{"compound": "germanium", "space_group": "Fd-3m, no. 227", "system": "Ag_i at the core of the undissociated screw dislocation, Burgers vector 1/2⟨110⟩, line along ⟨110⟩, core structure: glide set, reconstructed with a double period, one defect per 16.1 Å of line", "method": "r²SCAN", "distance from Ag to its nearest atom (at the core, charge +1) [Å]": 2.57, "Löwdin charge of Ag (at the core, charge +1) [e]": 0.70, "distance of its best site from the core's centre (charge +1) [Å]": 0.8, "excess Voronoi volume of its best site in the clean core (charge +1) [%]": 5.4}